DFT results

We ran LDA on the (10-10) surface of In5Sn (R32, #155) (6.6 Å film) and found that its density of states within about 0.2 eV of the Fermi energy is 0.479 states/eV per atom.
When an antimony-on-niobium substitution (site 2 of 2) in Ca2Nb3O8 (C2/m, #12) (1 in 6) is calculated with HSE03 (remark: doubtful: the average over energy may be far from the value at the Fermi level itself, and can even change the other way), the density of states within about 0.4 eV of the Fermi energy is 0.101 states/eV per atom.
We ran HSE12s on a 2D sheet of Pt3S2Se6V (Pm, #6) (1 layer) and found that its IP is 6.04 eV.
We ran r2SCAN on a neutral aluminum vacancy in AlBInSb3 (Imm2, #44) (30-atom cell) and found that its density of states within about 0.4 eV of the Fermi energy is 0.239 states/eV per atom.
When the (100) surface of CaRuGa2 (Pnma) (3.7 Å film) is calculated with r2SCAN+SOC, the surface energy per unit area is 1.27 J/m2.
We ran PBEsol on Sn substituting for Ga (site 1 of 3) in GaAlAs2 (P3m1) (1 in 12) (remark: doubtful) and found that its total spin moment ms of the cell is 0.314 μ_B and its highest spin moment of any atom is 0.022 μ_B.
We ran PBEsol on CoAg (P-3m1) and found that its compression modulus is 156 GPa.
When In3SSeTe2 (P-1, #2) is calculated with PBEsol, the density of states within about 0.4 eV of the Fermi energy is 0.245 states/eV per atom.